In the lab, W5Si3 (I4/mcm) shows a formation enthalpy of -0.252 eV/atom (tetragonal, 298 K). When D8m pentatungsten trisilicide is calculated with r2SCAN, the formation energy from the elements is 0.0 eV/atom.
When Na5Ca2LaN2 (P3m1) is calculated with vdW-DF-cx, the average volume per atom is 29 Å³/atom.